At the PET-OMat-S (machine-learned potential) level, VWIrNi (Pmmm) shows an incompressibility of 259 GPa.
At the WC level, MgSc₃Pd₂ (P4/mmm) shows a D(E) averaged from about 0.2 eV below to about 0.2 eV above EF of 0.858 states/eV per atom.
At the PET-OMat-S (machine-learned potential) level, BiInS₃ (P2₁/m) shows a mean atomic volume of 26.5 Å³ per atom.
At the DFT-LDA level, ordered BaSe₀.₂₅Te₀.₇₅ (Cmmm) shows a mean atomic volume of 39.1 Å³ per atom.
According to r²SCAN, FeNiP (P-62m) has a D(E) averaged from about 0.2 eV below to about 0.2 eV above EF of 0.607 states/eV per atom, a spin polarisation of the electronic states near the Fermi level of -39.39 % and a maximum local spin moment of 2.383 μB.
According to DD-RSH-CAM, Ca₂AuO₂Br (R-3m) has a theoretical Eg (direct) of 5.050 eV.
According to HSE, ScAuAg (I4mm) has a D(E) averaged from about 0.4 eV below to about 0.4 eV above EF of 0.290 states/eV per atom.
At the r²SCAN level, ordered Mo₀.₂₅W₀.₇₅O₃ (Pm) (remark: doubtful: the cell and its end members may not have kept one structure) shows an enthalpy of mixing ΔH_mix from the Pbcm end members WO₃ and MoO₃ of 2.423 meV per atom.